bare Ge(100) p(2×2) surface with tilted dimers, surface Ge atom (bonded to 3 Ge, and to Ru of the adsorbate; 0.3 Å below the adsorbate-free surface's top heavy atom) beside intact adsorbed RuCp2, 0.78 nm⁻² coverage by HSE06 ΔSCF on r2SCAN+rVV10 geometries (remark: its lab check passed, but had no case like this; partly dissociated, with a bond stretched by over 18%; a 3p hole stands in for the 3d one) → core-level Ge 3d5/2 binding energy (from the vacuum level of the adsorbate-free surface, calibrated to one measured line) 33.38 eV, core-level Ge 3d5/2 binding-energy shift (relative to the substrate's own line) -0.44 eV
buckled-dimer Si₀.₅Ge₀.₅(100)p(2×2) surface without adsorbates, surface Ge atom (bonded to 2 Si and Ge, and to Al of the adsorbate; 0.3 Å below the adsorbate-free surface's top heavy atom) beside intact adsorbed AlMe2Cl, 0.82 nm⁻² coverage by PBEsol ΔSCF on r2SCAN+rVV10 geometries (remark: its lab check passed, but had no case like this; one random arrangement of the alloy; a 3p hole stands in for the 3d one; at best metastable, as a reacted form is lower) → core-level Ge 3d5/2 binding energy (from the vacuum level of the adsorbate-free surface, calibrated to one measured line) 33.71 eV, core-level Ge 3d5/2 binding-energy shift (relative to the substrate's own line) -0.22 eV
bare (010) β-Ga₂O₃, Ge atom (in GeH3; bonded to 3 H, and to O of the surface) of reacted GeH4 (split into GeH3 (on O) and H (on Ga)), 0.73 nm⁻² coverage by PBEsol ΔSCF on r2SCAN+rVV10 geometries (remark: its lab check passed, but had no case like this; the surface is metastable, as it has a lower form; a 3p hole stands in for the 3d one; other products may be lower) → core-level Ge 3d5/2 binding energy (from the vacuum level of the adsorbate-free surface, calibrated to one measured line) 36.88 eV